At the DFT-r2SCAN level, ilmenite-type zinc metagermanate shows a computed energy gap of 3.19 eV.